Simulation summary

crystal	case	method	remark	lattice constant along the metal-oxygen chain axis [Å]	lattice constant along the halogen-bridged axis [Å]	separation of the two outermost atomic planes [Å]	metal dimerization (long minus short metal-metal distance across the halogen bridges) [Å]	in-plane dipole moment per unit area (2D polarization) [pC/m]	Z_eff per metal atom over its polar displacement [e]
an NbOI2-type monolayer of NbOBr2	at +4% strain along the metal-oxygen chain axis with the other axis held, relaxed from a polar start	GGA-PBEsol	not checked against measurements	4.018	6.966	4.14	0.959	226	8.7